DFT results

When substitutional indium on the magnesium site (site 2 of 2) in ordered Mg0.4Cd0.6Te [No. 8] (1-in-6 replacement) is calculated with DFT (PBEsol), the substitution energy is 1.79 eV.
When a (11-20)-oriented surface of Al2BAs3 [No. 156] (7.7 Å thick) is calculated with PW91, the electron affinity (EA) is 4.19 eV.
When TiCo5 [No. 155] is calculated with DFT (PBE) (remark: doubtful), the E_form is -0.11 eV per atom.
We ran DFT (PBEsol) on the neutral oxygen vacancy (site 2 of 4) in VNb2TaO8 [No. 35] (periodic cell with 24 atoms) and found that its density of states N(E) averaged over approximately E_F ± 0.4 eV is 0.465 states/eV per atom, its spin polarisation in the vicinity of the Fermi level is 31.80 %, its net spin magnetic moment per cell is 3.991 μB and its maximum site-projected spin moment is 1.480 μB.